Calculated properties

At the PBEsol ΔSCF on HSE06 geometries level, an As atom (bonded to 1 As at 2.48 Å, 2 Ga at 2.49 to 2.52 Å and 1 Al at 2.77 Å; 0.0 Å from the defect's centre; 1.0 Å into the GaAs from the interface) at an As dangling bond (backed by two Ga and one Al) (charge +1; 1.0 Å into the GaAs from the interface) in a stack of Al2O3 on As-terminated GaAs(001) (remark: atoms' shifts narrowly missed their lab check; one small model of the interface) shows an As 3d binding energy shift with respect to the same atom without the defect of 0.40 eV, an initial-state component of the As 3d CLS vs. the same atom in the defect-free cell of 0.68 eV and a final-state (screening) contribution to the As 3d binding energy shift relative to the same atom in the defect-free structure of -0.28 eV.

At the PBEsol ΔSCF on r2SCAN geometries level, the complex formed by a tellurium dopant on an arsenic site and a zinc dopant on a gallium site in zinc-blende gallium(III) arsenide (charge 0, atom: As with 1 Zn at 2.41 Å and 3 Ga at 2.43 Å, 2.4 Å from the defect) (remark: such values missed their lab check; one k-point can split like atoms by about 0.3 eV) shows an As 3d core-level binding energy shift from the defect-free crystal of -0.23 eV.

According to r2SCAN ΔSCF on HSE06 geometries, an As atom (bonded to 2 Ga at 2.42 to 2.54 Å, 1 Al at 2.51 Å and 1 In at 2.62 Å; 1.5 Å from the defect's centre; 0.7 Å into the In0.5Ga0.5As from the interface) at an As dangling bond (backed by two Ga and one In) with added F (charge -2; 0.7 Å into the amorphous Al2O3 from the interface) in a stack of Al2O3 on (110)-oriented In0.5Ga0.5As (remark: atoms' shifts narrowly missed their lab check; one small model of the interface; the alloy is an ordered stand-in; the passivant doesn't stay bonded at the defect; the defect has rebonded away from its first site) has an As 3d core-level shift (CLS) from the mean binding energy inside the In0.5Ga0.5As in the absence of the defect of -0.57 eV.

According to PBEsol ΔSCF on r2SCAN geometries, Si on In's site next to a vacancy of In in CuAu-I ordered InGaAs2 in P-4m2 (In and Ga in alternate (001) planes (the real alloy is mostly random), charge -2, atom: As with 1 Si at 2.39 Å and 2 Ga at 2.51 to 2.52 Å, 2.4 Å from the defect) (remark: such values missed their lab check; one k-point can split like atoms by about 0.3 eV) has an As 3d core-level binding energy shift from the defect-free crystal of -0.47 eV.